Simulation summary

interstitial H near the interface of amorphous HfO2 on amorphous Al2O3, 1.9 Å into the amorphous Al2O3 from interface 2, bonded to 1 O at charge +1, bonded to 2 Hf at charge -1
functional: HISS
remark: one site in one model; its depth differs with its charge; the same calculation in HSE06 missed its lab check
thermodynamic charge-state transition energy (+1/-1) measured from the valence band top of amorphous HfO2: 4.02 eV

interstitial H near the a-HfO2/a-SiO2 interface, host a-SiO2, depth from interface 2: 0.4 Å, bonded neighbors: 1 O at q = +1, 1 Si at q = -1
functional: TASK
remark: one site in one model; a metastable level in HSE06; the H stays a proton, with its electrons on the stack's own atoms; the same calculation in HSE06 missed its lab check
thermodynamic charge-state transition energy (+1/0) measured from the valence band top of amorphous HfO2: 4.47 eV